DFT results

(100) Ag₂TeS₃ surface (Cmc2₁), outermost layer S, subsurface Ag by r²SCAN+rVV10 → change in distance of the outermost S atoms from the slab midplane on relaxation -0.03 Å
ZrSeS (P6₃mc) by r²SCAN+rVV10 → calculated monolayer energy gap 1.06 eV, calculated monolayer direct band gap 1.58 eV
(110) Co₁₆Ti₆Si₇ surface (Fm-3m), outermost layer 2 Co, subsurface 2 Ti by r2SCAN → work function Φ 4.51 eV
(10-110) Zr₅C₃N₂ surface (R-3m), outermost layer Zr₅C₃N₂, subsurface Zr₅C₃N₂ by r2SCAN → change in distance of the outermost C atoms from the slab midplane on relaxation -0.02 Å, change in distance of the outermost Zr atoms from the slab midplane on relaxation -0.11 Å, change in distance of the outermost N atoms from the slab midplane on relaxation -0.06 Å
Ag2HgGeTe2S2 (C2), N on S's site, in the growth that favours it most by r²SCAN+rVV10 with HSE06 band edges → formation energy (charge 0, Fermi level at VBM) 3.21 eV, formation energy (charge -1, Fermi level at VBM) 3.34 eV
wurtzite GaN, Ru_{Ga} defect by HSE06 (remark: further charges may be stable) → ZPL (h⁺ capture at q = 0) 2.48 eV, lattice reorganization energy λ (h⁺ capture, initial q = 0) 0.61 eV, average phonon energy ⟨ħω⟩ for hole trapping at a defect of charge 0 74 meV, lower limit of the Huang-Rhys parameter for hole capture at q = 0 8.3, classical barrier ΔEb for non-radiative hole capture in the 0 charge state 1.42 eV, emission maximum assuming radiative hole capture by a center of charge 0 1.87 eV
SrS₂ (I4/mcm), Hᵢ defect by r²SCAN with HSE06 band edges → FWHM at 300 K of the luminescence from electron capture by a centre of charge 0 0.38 eV
alpha-Ta5Si3 (I4/mcm), (101) surface, ending in half a plane of Ta over Si by r2SCAN → surface energy averaged over both terminations 2.80 J m⁻², mean direction-averaged surface stress (tensile positive) 2.6 N/m